Calculated properties

When the gas-phase silylation TaI5 + Si2Cl6 → Ta(SiCl3)I4 + SiCl3I is calculated with transition-state theory with Eckart tunneling on ωB97M-V//ωB97X-D3(BJ) (remark: not checked against measurements), the log10 of the reaction probability per collision (100 °C, high-pressure limit) is -32.0, the log10 of the reaction probability per collision (200 °C, high-pressure limit) is -26.7, the log10 of the reaction probability per collision (300 °C, high-pressure limit) is -23.2 and the log10 of the reaction probability per collision (400 °C, high-pressure limit) is -20.7.

When Pd substituting for Si in zinc-blende Si0.5Ge0.5 (space group #216) (an ordered alloy, charge -1, spin 1/2, about C1 symmetry, nucleus: Ge with 3 Si at 2.36 to 2.40 Å and 1 Pd at 2.39 Å, 2.39 Å from the atom with the most spin) is calculated with HSE (remark: not the lowest state that a search found; the ground state is unsure; sensitive to the k-mesh), the net spin on the atom (in its Voronoi cell) is 0.094 electrons, the net s spin on the atom (in its PAW sphere) is 0.009 electrons, the net p spin on the atom (in its PAW sphere) is 0.042 electrons and the net d spin on the atom (in its PAW sphere) is 0.002 electrons.